DFT results

## SrTlO3 (Pm-3m, no. 221)
optB88-vdW results
volume: 16.0 Å3/atom

## ordered Zr1.5Ti1.5Ga (P-6m2, no. 187)
r2SCAN-L results
formation enthalpy: -0.25 eV atom⁻¹

## As2S2Se (R3m, no. 160), -0.5% (0001) biaxial strain
DD-RSH-CAM results
calculated E_g (direct): 1.122 eV

## Mg3CoO6 (R-3, no. 148), using the Mg3IrO6 cell parameters
r2SCAN results
remark: doubtful: the cells may be in different spin or electronic states, so their differences needn't come from the stated change
density of states within about 0.4 eV of the Fermi energy: 0.528 states/eV per atom

## VMnGa (I4mm, no. 107)
r2SCAN results
density of states within about 0.2 eV of the Fermi energy: 0.971 states/eV per atom
Fermi velocity averaged over the Fermi surface: 2.359 10⁵ m/s

## Fe2Te (Cmcm, no. 63)
rVV10 results
magnetic moment per atom: 0.02 μB per atom

## Sn6H16O4P2 (P-1, no. 2), -0.75% (100) biaxial strain
rVV10 results
remark: doubtful: it relaxed to a cell whose proportions differ from the given one's by over 8%
calculated E_g (direct): 2.169 eV

## cubic Nb3Sn, -3% (110) biaxial strain
PBEsol+DMFT results
largest local d moment surviving at long times in the paramagnet: 0.169 Bohr magnetons
largest instantaneous d-shell magnetic moment: 1.741 Bohr magnetons
m*/m_band: 1.119

## RbUF6 (R-3)
PBEsol+SOC results
magnetic moment per atom: 0.10 μB per atom

## AlCo3Ag (R3m, no. 160)
MACE-MPA-0 (machine-learned potential) results
K_0: 143 GPa

## C6N4 (Pm-3m, no. 221)
LDA results
energy relative to the P21/c phase: -779.6 meV atom⁻¹

## SrZnO2 (R-3m, no. 166)
HSE06 results
formation enthalpy: -2.06 eV atom⁻¹